Computed values

[GGA-PBEsol] Cs2BaCdAs2 in P-4m2: C44 = 5.79 GPa, νH = 0.316, longitudinal sound velocity vl (polycrystalline) = 2.571 km s⁻¹, polycrystalline transverse sound velocity = 1.333 km s⁻¹, elastic Debye temperature θD = 133.9 K
[MACE-MPA-0 (machine-learned potential)] BaMnNiP2 in I-4m2: C44 = 43.96 GPa, νH = 0.246, longitudinal sound velocity vl (polycrystalline) = 4.692 km s⁻¹, polycrystalline transverse sound velocity = 2.723 km s⁻¹, elastic Debye temperature θD = 339.6 K
[SevenNet-l3i5 (machine-learned potential)] Fe4CoSb4 in I4/m: C44 = 12.32 GPa, maximum phonon frequency at Γ (simulation cell) = 214.6 cm^-1, νH = 0.411, longitudinal sound velocity vl (polycrystalline) = 3.376 km s⁻¹, polycrystalline transverse sound velocity = 1.310 km s⁻¹, elastic Debye temperature θD = 169.1 K
[SevenNet-l3i5 (machine-learned potential)] Sc3ZnAl2 in P4/mmm (remark: doubtful: it relaxed to a cell whose proportions differ from the given one's by over 8%): C44 = 42.80 GPa, νH = 0.352, longitudinal sound velocity vl (polycrystalline) = 5.554 km s⁻¹, polycrystalline transverse sound velocity = 2.652 km s⁻¹, elastic Debye temperature θD = 332.9 K